First-principles data

2H-CuYO2 in P63/mmc by DFT (r2SCAN) => average volume per atom 15.3 A^3/atom